crystal; symmetry; functional; magnetic moment [μB per atom]
HfTi3N4; R-3m; DFT (r2SCAN); 0.00
K3Cu3As2; R-3m; r2SCAN+rVV10; 0.00